CN/Mo(111) (1.2 nm² cell) was studied in rev-vdW-DF2 (remark: the surface itself rearranges; at best metastable in rev-vdW-DF2; a forced packing, past saturation; lies above a mixture of thinner and denser layers in rev-vdW-DF2), where its φ (coverage 16.6 nm⁻²) equals 8.53 eV and its mean Bader charge per adsorbate at 16.6 per nm² equals -0.89 e.